DFT (r2SCAN) predicts that Hg₂Ca (P6/mmm) has an average Bader charge of Ca of 1.42 e and an average Bader charge of Hg of -0.71 e.

DFT (r2SCAN) predicts that tetragonal WO₃ (P4/ncc) has an average Bader charge of W of 3.19 e and an average Bader charge of O of -1.06 e.

r2SCAN+rVV10 predicts that AcIn₂KI₆ (R3) has an average Bader charge of K of 0.84 e, an average Bader charge of In of 0.65 e, an average Bader charge of Ac of 2.05 e and an average Bader charge of I of -0.70 e.

DFT (r2SCAN) gives TiFe5Co6 (Cmmm) an average Bader charge of Ti of 1.37 e, an average Bader charge of Fe of 0.23 e and an average Bader charge of Co of -0.42 e.

DFT (r2SCAN) gives ordered Hf₃In₀.₅Al₀.₅ (P4/mmm) an average Bader charge of Hf of 0.37 e, an average Bader charge of In of -1.28 e and an average Bader charge of Al of -0.92 e.

r2SCAN+rVV10 gives C₁₅H₁₆N₂O₄ (P1̄) an average Bader charge of C of 0.31 e, an average Bader charge of H of 0.19 e, an average Bader charge of O of -1.24 e and an average Bader charge of N of -1.32 e.

DFT (r2SCAN) gives Ir₃VMg₂ (Cmmm) an average Bader charge of Mg of 1.62 e, an average Bader charge of V of 1.40 e and an average Bader charge of Ir of -1.54 e.

r2SCAN+rVV10 predicts that C₈H₇BrO₃ (P2₁/c) has an average Bader charge of C of 0.32 e, an average Bader charge of H of 0.16 e, an average Bader charge of O of -1.21 e and an average Bader charge of Br of -0.05 e.

r2SCAN+rVV10 gives Ni2MnTe6 (C2/m) an average Bader charge of Ni of 0.09 e, an average Bader charge of Mn of 0.84 e and an average Bader charge of Te of -0.17 e.

DFT (r2SCAN) gives Pd₃SbO₈ (R3̄m) an average Bader charge of Pd of 1.41 e, an average Bader charge of Sb of 2.92 e and an average Bader charge of O of -0.89 e.

DFT (r2SCAN) gives Ru₂NiNb (P4/mmm) an average Bader charge of Nb of 1.33 e, an average Bader charge of Ni of -0.32 e and an average Bader charge of Ru of -0.51 e.

DFT (r2SCAN) predicts that IrNbTa₂ (Fm3̄m) has an average Bader charge of Ta of 0.96 e, an average Bader charge of Nb of 0.14 e and an average Bader charge of Ir of -2.05 e.